Si(100)-(2×1), with one NH2 and one H on each dimer, and every NH2 on the same side of the row, recoil ejection of Si(NH2) from the surface, Si(NH$_{2}$) group with 3 Si–Si bonds to the solid and its Si at 2.25 Å below the outermost atom, launched as a whole with 8.5 eV along the outward normal, 1.18 nm² surface cell, T = 0 K, single trajectory
functional: r2SCAN molecular dynamics
maximum magnitude of the restoring force acting on the outgoing Si(NH$_{2}$): 4.61 eV/Å
increase in Si(NH$_{2}$) height at maximum force F$_{max}$: 1.14 angstrom
ejection angle from the surface normal as the Si(NH$_{2}$) clears the surface: 50 °
surface-parallel component of the Si(NH$_{2}$) translational energy at escape: 0.56 eV
internal (rotational + vibrational) kinetic energy of the ejected Si(NH$_{2}$) as it comes clear: 0.17 eV
E$_{kin}$ of the slab at the instant the ejected Si(NH$_{2}$) clears the surface: 0.66 eV